Q: What does GFN1-xTB (tight binding) give for trigonal CTi2 in P-3m1?
A: The K_0 is 208 GPa.

Q: What does DFT-PBEsol give for MgHg4Zn3S8 in P3m1?
A: The hole effective mass (harmonic mean over directions) is 0.206 m_e.

Task: estimate the DFT-r2SCAN result for trigonal Cd5Hg3S8 in P3m1 (-0.8% biaxial strain in the (11-20) plane).
Answer: hole effective mass (harmonic mean over directions) 0.315 m_e, strain energy per atom 0.866 meV per atom and average in-plane stress (σ_xx + σ_yy)/2 (tensile > 0) -0.585 GPa

Q: What does DFT-PBEsol give for tetragonal YNbSe4 in I4_1/a (at 4 GPa)?
A: The calculated bandgap is 0.2 eV.

Q: What does SevenNet-l3i5 (machine-learned potential) give for TiVNi8 in Pmmm?
A: The K_0 is 190 GPa.

Task: estimate the SCAN result for monoclinic Li4LuSc3Te8 in C2/m.
Answer: hole effective mass (harmonic mean over directions) 0.263 m_e

Q: What does Stillinger-Weber (force field) give for CdZn4S2Se3 in R3m (+2.4% biaxial strain in the (0001) plane)?
A: The strain energy per atom is 10.44 meV per atom and the average in-plane stress (σ_xx + σ_yy)/2 (tensile > 0) is 3.098 GPa.

Q: What does DFT-r2SCAN give for orthorhombic La8IrRuZn6 in Cmmm (at 3 GPa)?
A: The cell parameter a is 7.269 angstrom, the lattice parameter b is 14.65 angstrom, the cell length c is 7.262 angstrom, the ρ_calc is 7.713 g cm⁻³, the average nearest-neighbor distance is 3.127 angstrom and the shortest Ru–neighbor distance in the first coordination shell is 3.117 angstrom.

Q: What does DFT-r2SCAN give for hexagonal Li6AsP in P-6m2?
A: The modulus of rigidity (Hill average) is 33.29 GPa, the modulus of elasticity (Hill average) is 77.51 GPa, the elastic modulus C11 is 96.43 GPa, the elastic modulus C12 is 20.77 GPa and the elastic modulus C13 is 3.17 GPa.

Q: What does HSE06+BSE give for tetragonal Cu4ZrS4 in I-42m?
A: The reflectivity at 589 nm is 27.06 % and the refractive index at a wavelength of 589 nm is 3.168.

Task: estimate the HISS result for orthorhombic C4H10N2O4 in Pccn (-1% biaxial strain in the (010) plane).
Answer: calculated bandgap 8.0 eV

Q: What does DFT-PBEsol give for tetragonal VZrInAl in P4mm?
A: The lowest Γ-point phonon frequency excluding acoustic modes (imaginary reported as negative) is 109.2 cm⁻¹.

Q: What does MS1 give for tetragonal CaCuAsF in P4/nmm (+1% uniaxial strain along [100], other dimensions held)?
A: The density of electronic states g(E) within roughly 0.2 eV on either side of the Fermi level is 0.326 states/eV per atom.

Q: What does DFT-HSE06 give for cubic PmPo in Fm-3m?
A: The density of electronic states g(E) within roughly 0.2 eV on either side of the Fermi level is 0.509 states/eV per atom and the average Fermi velocity is 9.349 10⁵ m/s.

Q: What does DFT-r2SCAN give for orthorhombic VRuCoNi in Pmmm (remark: doubtful)?
A: The magnetic moment is 0.4 μB/atom.

Q: What does SCAN give for cubic Na2AgRhCl6 in Fm-3m?
A: The hole effective mass (harmonic mean over directions) is 2.298 m_e.

Task: estimate the DFT-PBEsol result for monoclinic Ca2Ti2SnO8 in C2/m (remark: without LO-TO splitting).
Answer: highest-frequency Γ mode without LO–TO splitting 668 cm⁻¹

Q: What does DFT-r2SCAN give for rhombohedral BaCu4As2 in R-3m?
A: The density of electronic states g(E) within roughly 0.2 eV on either side of the Fermi level is 0.220 states/eV per atom.

Task: estimate the SOGGA11 result for tetragonal tungstia in P-42_1m (remark: doubtful).
Answer: hole effective mass (harmonic mean over directions) 1.777 m_e

Q: What does DFT-r2SCAN give for orthorhombic Ti6Co5Ni in Immm?
A: The cell parameter a is 4.235 angstrom, the lattice parameter b is 5.970 angstrom, the cell length c is 12.70 angstrom, the ρ_calc is 6.624 g cm⁻³ and the average nearest-neighbor distance is 2.585 angstrom.

Q: What does DFT-PBEsol give for stannite-type copper manganese tin sulfide?
A: The cell parameter a is 5.418 angstrom, the cell length c is 10.69 angstrom, the ρ_calc is 4.542 g cm⁻³ and the average nearest-neighbor distance is 2.306 angstrom.
Measurements on it find a = 5.52 Å (tetragonal) and a density of 4.38 g/cm³ (tetragonal).

Q: What does TASK give for Mg4CdZnS6 in P2/m?
A: The effective mass of electrons is 0.38 m_e.

Q: What does DFT-r2SCAN give for trigonal MgHg3Se3Te in P3m1 (+3% biaxial strain in the (11-20) plane, other dimensions held)?
A: The strain energy per atom is 16.24 meV per atom and the average in-plane stress (σ_xx + σ_yy)/2 (tensile > 0) is 2.734 GPa.

Task: estimate the rev-vdW-DF2 result for trigonal HfSn2SSe5 in P3m1 (-1.5% uniaxial strain along [1-100]).
Answer: calculated bandgap 0.3 eV

Q: What does PET-MAD-S 1.6+D3(BJ) (machine-learned potential) give for orthorhombic dilithium metasilicate in Cmc2_1 (+3.6% uniaxial strain along [010])?
A: The strain energy per atom is 4.684 meV per atom and the uniaxial stress (tension positive) is 4.303 GPa.

Task: estimate the r2SCAN+rVV10 result for trigonal Hf2NbSe3Te3 in P3m1 (+2% biaxial strain in the (0001) plane, other dimensions held) (remark: doubtful).
Answer: strain energy per atom 7.793 meV per atom

Task: estimate the rVV10 result for monoclinic SrGe3Te4 in Pm.
Answer: calculated lowest direct bandgap 0.720 eV

Task: estimate the PBEsol+U result for ErLa2O4Cl in P4/mmm (remark: not the ground state).
Answer: magnetic moment 0.4 μB/atom

Q: What does rev-vdW-DF2 give for tetragonal SrMg2Ir4Si4 in I-42m (at 5 GPa)?
A: The density of electronic states g(E) within roughly 0.4 eV on either side of the Fermi level is 0.372 states/eV per atom.

Q: What does rev-vdW-DF2 give for trigonal Hf2ZrS5Se in P3m1?
A: The volume per atom is 23 Å³/atom.

Task: estimate the PET-MAD-S 1.6 (machine-learned potential) result for monoclinic Pb2CdS2Se in C2/m.
Answer: modulus of rigidity (Hill average) 22.69 GPa, modulus of elasticity (Hill average) 60.11 GPa, maximum zone-centre vibrational frequency of the computational cell 230.5 cm⁻¹, ΔE vs. Imm2 order -1.229 meV per atom, Poisson's ratio ν_H in the Hill approximation 0.325 and aggregate compressional wave velocity V_P 3.466 km/s

Q: What does MACE-MPA-0 (machine-learned potential) give for Co7Ag in P-6m2 (-1.2% uniaxial strain along [11-20])?
A: The strain energy per atom is 1.141 meV per atom and the uniaxial stress (tension positive) is -2.627 GPa.